crystal  case  theory  remark  result
Si(100)-(2×1), with one F on each dimer atom  etch step (*Si)SnF3 + F2(g) → *SiF + SnF4(g) (F2 breaking the last Sn-Si back bond; once the site has reacted with 2 F2; Sn in place of the reacting Si atom), 1.18 nm² cell  HSE06-D3(BJ)//r2SCAN+rVV10  its k-points omit Γ, so the gap may be too wide  calculated gap of the thin slab with its surface states (before the step) 2.09 eV; highest occupied level of the slab (before the step, relative to vacuum) -7.54 eV; lowest unoccupied level of the slab (before the step, relative to vacuum) -5.46 eV
low-cristobalite SiO2(101) carrying 4.9 single silanol (≡Si–OH) sites per nm²  etch step (*CH2)SiF2(CH3) + HF(g) → *CH3 + SiF3(CH3)(g) (HF breaking the last Si-C back bond), computational cell spanning 1.63 nm² in the surface plane  HSE06-D3(BJ)//r2SCAN+rVV10  -  calculated gap of the thin slab with its surface states (before the step) 7.41 eV; highest occupied level of the slab (before the step, relative to vacuum) -8.80 eV; lowest unoccupied level of the slab (before the step, relative to vacuum) -1.39 eV; calculated gap of the thin slab with its surface states (at the transition state) 7.76 eV; calculated gap of the thin slab with its surface states (after the step, with any gaseous product gone) 7.57 eV; highest occupied level of the slab (after the step, with any gaseous product gone, relative to vacuum) -8.84 eV